Crystal  Symmetry  System  Functional  Remark  Result  lab value
orthorhombic CsRbAu$_2$O$_4$  Amm2  -  optPBE-vdW  -  lowest optical phonon frequency at Γ (imaginary shown as negative) 53.14 cm^-1  -
trigonal Sn$_2$Ge$_9$Si  P3m1  -  PET-MAD-S 1.6 (machine-learned potential)  -  formation energy per atom 0.05 eV atom⁻¹  -
triclinic Sn$_5$PbSi$_4$Ge$_2$  P1  -  r²SCAN  doubtful: the gap is so narrow that the bands may be crossed or inverted  computed VBM–CBM gap 0.13 eV  -
tetragonal LaAgW$_2$O$_8$  I-4  -  r²SCAN  -  computed VBM–CBM gap 3.39 eV  -
2H-SiC  -  +0.5% axial strain in the [11-20] direction  r²SCAN  -  a 3.076 Å; lattice constant c 5.045 Å; volumetric mass density 3.211 g/cm3; nearest-neighbor distance averaged over all atoms 1.883 Å; d$_{min}$(Si–first shell) 1.883 Å; largest Si–ligand distance in the first coordination shell 1.897 Å  unstrained SiC (2H wurtzite, P63mc): density 3.2 g/cm³ (single crystal, X-ray density, X-ray diffraction); unstrained SiC (2H, P63mc): a = 3.081, c = 5.037 Å (300 K)
cubic SrO$_2$  Pa-3  -  HSE06  -  computed VBM–CBM gap 5.25 eV  -
triclinic H$_2$InI$_3$Br$_2$  P1  -  r2SCAN+D4  doubtful  reciprocal of the direction-averaged inverse hole effective mass 2.244 m₀  -
tetragonal IrNiCuAl$_3$  P4mm  -  r²SCAN  -  cell volume per atom 12.7 Å^3/atom  -
Cu2HgGeTe2SSe  Cm  -  HSE06  -  cell volume per atom 25.3 Å^3/atom  -
Ca2Zn3Se5  R3m  -  HSE06  -  computed VBM–CBM gap 2.39 eV  -
Nb2Ru  I4/mmm  -  PBEsol  without LO-TO splitting  highest-frequency Γ mode without LO–TO splitting 255 cm^-1  -
rhombohedral Sn$_3$PbSi  R3m  fixed Sn$_3$GeSi cell  r²SCAN  -  lowest optical phonon frequency at Γ (imaginary shown as negative) 11.85 cm^-1  -
La6Zn4AlGa  I4/mmm  -  rev-vdW-DF2  doubtful: it includes the strain energy of another functional's geometry  formation energy per atom -0.38 eV atom⁻¹  -
orthorhombic Cu$_2$PbTe$_3$  Imm2  -  PBEsol  without LO-TO splitting  highest-frequency Γ mode without LO–TO splitting 186 cm^-1  -
orthorhombic CdB$_2$O$_4$  Cccm  +0.8% axial strain in the [100] direction  r²SCAN  -  static dielectric constant ε$_0$ 10.2  -
tetragonal Hf$_3$PdAg$_2$  P4/mmm  -  PET-OMat-S (machine-learned potential)  doubtful: it relaxed to a cell whose proportions differ from the given one's by over 8%  elastic stiffness coefficient c$_{44}$ 44.71 GPa; polycrystalline Poisson's ratio ν (Hill average) 0.410; polycrystalline longitudinal elastic wave velocity v$_l$ 3.564 km/s; polycrystalline transverse sound velocity 1.391 km/s; Debye temperature Θ$_D$ from the average sound velocity 174.9 K  -
rhombohedral TlAsF$_6$  R-3  +3% (11-20) biaxial strain  QSGW  -  computed E$_g$^dir 9.949 eV  -
rhombohedral BaTiF$_6$  R-3m  +2.4% strain along [11-20], no Poisson relaxation  PET-OMat-S (machine-learned potential)  -  strain energy per atom 1.866 meV per atom; uniaxial stress σ (positive in tension) 1.554 GPa  -
rhombohedral SnGe$_8$C  R3m  -  PBEsol  -  electronic density of states near the Fermi level (within about 0.2 eV) 0.104 states/eV per atom  -
rhombohedral Na$_4$BaBi$_2$  R-3m  -  PET-MAD-S 1.6 (machine-learned potential)  -  lowest optical phonon frequency at Γ (imaginary shown as negative) 39.59 cm^-1  -
cubic Hf$_4$GeC$_3$  Pm-3m  -  PBEsol  -  incompressibility 205 GPa  -
Cu2SnS3  Cc  at 9 GPa  r²SCAN  without LO-TO splitting  highest-frequency Γ mode without LO–TO splitting 401 cm^-1  -
trigonal SnGe$_2$SeTe$_2$  P3m1  -  PBEsol+SOC  -  computed VBM–CBM gap 0.28 eV  -
hexagonal LaCu$_2$Ga$_3$  P6/mmm  -  MACE-MPA-0 (machine-learned potential)  -  formation energy per atom -0.44 eV atom⁻¹  -
rocksalt CaSe  Fm-3m  +1% axial strain in the [111] direction  LDA  -  cell volume per atom 24.5 Å^3/atom  -
trigonal NiCu$_2$  P-3m1  +1.5% axial strain in the [11-20] direction  PBEsol  -  electronic density of states near the Fermi level (within about 0.2 eV) 0.597 states/eV per atom; Fermi-surface average of v$_F$ 4.734 10⁵ m/s; strain energy per atom 1.693 meV per atom; uniaxial stress σ (positive in tension) 3.062 GPa  -
monoclinic Zn$_3$Al  C2/m  -  HISS  without LO-TO splitting  highest-frequency Γ mode without LO–TO splitting 282 cm^-1  -
trigonal BaTa$_2$O$_6$  P-31m  -  HISS  -  computed VBM–CBM gap 6.75 eV  BaTa2O6 (orthorhombic): band gap 4.1 eV
tetragonal BaCaMg  I4mm  fixed BaCaZn cell  LDA  -  electronic density of states near the Fermi level (within about 0.2 eV) 1.087 states/eV per atom; Fermi-surface average of v$_F$ 3.202 10⁵ m/s  -
monoclinic LuHfGe$_4$  Pm  -  r²SCAN  without LO-TO splitting  highest-frequency Γ mode without LO–TO splitting 247 cm^-1  -
orthorhombic CsAuCdTe$_2$  Cmme  -  optB88-vdW  doubtful  conduction-band effective mass 0.21 m₀  -
hexagonal Co$_3$N  -  -  r²SCAN  doubtful  cell volume per atom 9.5 Å^3/atom  -